Simulation summary

| compound | method | result |
|---|---|---|
| PtTeSe on HfSe2 | r2SCAN+rVV10 with HSE06 band edges | CBO (PtTeSe relative to HfSe2) 0.222 eV |
| 2D heterostructure PbFI/GaSe | r2SCAN+rVV10 with HSE06 band edges | CBO (PbFI relative to GaSe) -0.874 eV |